HSE06 predicts that Ba2MnSe4 (Pnma) has a calculated energy gap for one spin direction of 2.99 eV.
HSE06 gives BiCaBa$_2$O$_6$ (R$\bar{3}$) a calculated energy gap for one spin direction of 4.15 eV.
HSE06 predicts that LiUAsO (P4/nmm) has a calculated energy gap for one spin direction of 1.12 eV.
HSE06 predicts that Fe$_3$La$_2$SrO$_9$ (P2$_1$/c) has a calculated energy gap for one spin direction of 3.19 eV.
HSE06 predicts that Be$_2$Cs$_3$Br$_8$ (R$\bar{3}$m) has a calculated energy gap for one spin direction of 6.19 eV.
HSE06 gives ZnNa$_2$Rb$_3$F$_9$ (P$\bar{3}$m1) a calculated energy gap for one spin direction of 9.32 eV.
HSE06 predicts that Ta$_4$LaO$_{12}$ (Im$\bar{3}$m) has a calculated energy gap for one spin direction of 3.79 eV.
HSE06 gives FeZnAg$_2$O$_4$ (P2/m) a calculated energy gap for one spin direction of 2.07 eV.